Calculated properties

## Fe₄Y₄BC₃ (I4mm)
HSE06 results
density of states within about 0.4 eV of the Fermi level: 0.412 states/eV per atom
energy of mixing from YFeB and YFeC in the P4/nmm structure: 42.98 meV/atom

## Sn₄Ge₂Si₃C₃ (P1)
HSE06 results
density of states within about 0.4 eV of the Fermi level: 0.075 states/eV per atom
energy of mixing from Ge2SiC and Sn2SiC in the R3m structure: 18.84 meV/atom

## Lu2Mn3NiGe4 (C222)
r2SCAN results
density of states within about 0.4 eV of the Fermi level: 0.587 states/eV per atom
spin polarisation near the Fermi level: -27.38 %
largest spin moment on one atom: 3.578 μB

## Zn₂Ni₃CoSc₆ (I4mm), +1.6% (001) biaxial strain
TM results
density of states within about 0.4 eV of the Fermi level: 0.694 states/eV per atom

## MnGa2 (P6/mmm)
optPBE-vdW results
density of states within about 0.4 eV of the Fermi level: 0.741 states/eV per atom
largest spin moment on one atom: 3.364 μB

## MoV (Cmmm)
LDA results
density of states within about 0.4 eV of the Fermi level: 0.923 states/eV per atom

## NiIn (P63/mmc)
PBEsol results
density of states within about 0.4 eV of the Fermi level: 0.594 states/eV per atom
highest zone-centre vibration of the computed cell: 233.7 cm⁻¹

## L10 PdMn, under uniaxial strain of +1% in the [001] direction
PBEsol results
density of states within about 0.4 eV of the Fermi level: 0.568 states/eV per atom
highest zone-centre vibration of the computed cell: 220.9 cm⁻¹
largest spin moment on one atom: 3.700 μB
energy relative to the unstrained cell: 0.600 meV/atom
uniaxial stress, positive in tension: 1.300 GPa
measured: unstrained PdMn (CuAuI type, P4/mmm): ordered moment 4.4 μB (for Mn, 298 K, neutron diffraction)

## In₄Co₂Fe (I4/mmm)
LDA (VWN) results
remark: doubtful
density of states within about 0.4 eV of the Fermi level: 0.801 states/eV per atom
spin polarisation near the Fermi level: -19.91 %
largest spin moment on one atom: 1.689 μB

## Ga₃Rh₆Zr₂Hf (Immm)
PBEsol results
density of states within about 0.4 eV of the Fermi level: 0.306 states/eV per atom

## Sn3Ge2CPb2 (R3m)
HSE06 results
density of states within about 0.4 eV of the Fermi level: 0.197 states/eV per atom

## Ir₃Ti (R3̄m)
PBEsol results
density of states within about 0.4 eV of the Fermi level: 0.703 states/eV per atom
shear modulus (Hill average): 184.6 GPa
Young's modulus (Hill average): 466.6 GPa
elastic constant C11: 625.1 GPa
elastic constant C12: 206.9 GPa
elastic constant C13: 156.8 GPa